{"formula": "Mn2RhPt", "sg": "#139", "xc": "r2SCAN meta-GGA", "density of states at the Fermi level [per eV per atom]": 1.01}